compound & functional & remark & segregation energy referenced to the identical defect in bulk TaN (negative values favor segregation) [eV] \\
\hline
diffusion of the O interstitial or interstitialcy along the Σ13 (31-40) twin boundary in WC-type TaN & DFT (PBEsol) & not checked against measurements & -3.65 \\